Simulation summary

At the PBEsol (partly with r2SCAN force constants) + T-matrix and Boltzmann transport level, a Cr atom occupying a Zn lattice site in zinc(II) oxide (1 × 10^20 defects per cm^3, each with charge +2 and 2 unpaired electrons, no phonon scattering by free carriers) (remark: the same calculation in r2SCAN missed its lab check on dopants that give free carriers; the defect's scattering is probably a little low; leaves out scattering by the defect's spin or reorientation) shows a 300 K lattice thermal conductivity k_⊥c of 34.8 W m⁻¹ K⁻¹ and a lattice thermal conductivity along the c axis at 300 K of 37.0 W m⁻¹ K⁻¹.
According to PBEsol (partly with r2SCAN force constants) + T-matrix and Boltzmann transport, a Pb atom occupying a Si lattice site in beta-trisilicon tetranitride (neutral defects, 1 × 10²⁰ cm⁻³, directionally averaged) (remark: the same calculation in r2SCAN missed its lab check; this method makes the pure crystal's conductivity far too high) has a κ_L (300 K, defect mass perturbation only) of 56.0 W m⁻¹ K⁻¹ and a κ_L (300 K, defect IFC perturbation only) of 81.3 W m⁻¹ K⁻¹.
According to r2SCAN + T-matrix and Boltzmann transport, Si in an interstitial position in gallium(III) arsenide (neutral point defects, number density 1·10²⁰ cm⁻³) (remark: this method missed its lab check; its structure depends on the supercell's size) has a lattice thermal conductivity at 300 K with defect scattering from force-constant changes only (defect mass neglected) of 14.6 W m⁻¹ K⁻¹.
According to PBEsol (partly with r2SCAN force constants) + T-matrix and Boltzmann transport, a C atom occupying a N lattice site in aluminium nitride (1×10²⁰ cm⁻³ defects in the +5 charge state, C displaced on relaxation into an interstitial–vacancy-like pair, without phonon–carrier scattering) (remark: the same calculation in r2SCAN missed its lab check on dopants that give free carriers; the defect's scattering is probably a little low) has a 300 K lattice thermal conductivity k_⊥c of 85.2 W m⁻¹ K⁻¹ and a lattice thermal conductivity along the c axis at 300 K of 83.3 W m⁻¹ K⁻¹.
At the r2SCAN + T-matrix and Boltzmann transport level, In on C's site in 3C-SiC (F-43m) (charge +1, 2 unpaired electrons, no free-carrier scattering) (remark: this method missed its lab check on dopants that give free carriers; the defect's scattering is probably a little low; leaves out scattering by the defect's spin or reorientation; may not be converged in the phonon mesh; rough, as its electronic state depends on the k-points) shows a lattice thermal conductivity κ_L (300 K, 1e17 defects/cm³) of 500 W m⁻¹ K⁻¹, a phononic thermal conductivity at 300 K with 1 × 10¹⁸ defects per cubic centimeter of 463 W m⁻¹ K⁻¹, a lattice thermal conductivity at 300 K for a defect concentration of 1 × 10¹⁹ cm⁻³ of 328 W m⁻¹ K⁻¹ and a lattice thermal conductivity (LTC) with 1 × 10^20 defects/cm^3 at T = 300 K of 138 W m⁻¹ K⁻¹.
According to HSE06 (partly with r2SCAN force constants) + T-matrix and Boltzmann transport, an As atom occupying an O lattice site in alpha-gallia (R-3c) (1×10²⁰ cm⁻³ defects in the +5 charge state, As displaced on relaxation into an interstitial–vacancy-like pair, without phonon–carrier scattering) (remark: the same calculation in r2SCAN missed its lab check on dopants that give free carriers; the defect's scattering is probably a little low; rough, as a distortion around the defect is nearly unstable) has a 300 K lattice thermal conductivity k_⊥c of 7.39 W m⁻¹ K⁻¹ and a lattice thermal conductivity along the c axis at 300 K of 8.95 W m⁻¹ K⁻¹.
According to r2SCAN + T-matrix and Boltzmann transport, Ta in an interstitial position in gallium(III) nitride (q = +3, w/o free-carrier scattering, directional avg.) (remark: this method missed its lab check on dopants that give free carriers; the defect's scattering is probably a little low) has a lattice thermal conductivity κ_L (300 K, 1e17 defects/cm³) of 237 W m⁻¹ K⁻¹, a phononic thermal conductivity at 300 K with 1 × 10¹⁸ defects per cubic centimeter of 218 W m⁻¹ K⁻¹, a lattice thermal conductivity at 300 K for a defect concentration of 1 × 10¹⁹ cm⁻³ of 146 W m⁻¹ K⁻¹ and a lattice thermal conductivity (LTC) with 1 × 10^20 defects/cm^3 at T = 300 K of 47.9 W m⁻¹ K⁻¹.
At the PBEsol (partly with r2SCAN force constants) + T-matrix and Boltzmann transport level, a vacancy on Te's site in ZnTe (F-43m) (charge +2, no free-carrier scattering) (remark: the same calculation in r2SCAN missed its lab check on dopants that give free carriers; the defect's scattering is probably a little low; a lower structure may have been missed; this charge state may not be the stable one) shows a lattice thermal conductivity κ_L (300 K, 1e17 defects/cm³) of 21.5 W m⁻¹ K⁻¹, a phononic thermal conductivity at 300 K with 1 × 10¹⁸ defects per cubic centimeter of 20.6 W m⁻¹ K⁻¹, a lattice thermal conductivity at 300 K for a defect concentration of 1 × 10¹⁹ cm⁻³ of 15.2 W m⁻¹ K⁻¹, a lattice thermal conductivity (LTC) with 1 × 10^20 defects/cm^3 at T = 300 K of 6.57 W m⁻¹ K⁻¹ and a phononic thermal conductivity at 300 K with 1 × 10²¹ defects per cubic centimetre of 2.16 W m⁻¹ K⁻¹.